DFT results

According to MACE-MPA-0 (machine-learned potential), Fe7Si2O12 (space group C2/c) (remark: doubtful) has a volume per atom of 11 Å^3/atom.